rhombohedral ordered Sn₀.₅Ge₀.₅S₀.₅Se₀.₅ [R3m], (112̄0) face, 6.0 Å slab / HSE06@PBE / calculated band-gap energy 0.79 eV
Sn4S5Te2Se [Cm] / PBE / ρ 4.867 g/cc / nearest-neighbor distance averaged over all atoms 2.673 Å / a-axis lattice constant 13.62 Å / length of lattice vector b 7.460 Å / cell parameter along the c axis 8.013 Å / interaxial angle β in the conventional cell 125.6 degrees